(1 0 0)-oriented RbAuI3 surface (No. 12), 11.7 Å thin film; DFT (r2SCAN); E_vac − E_CBM: 4.48 eV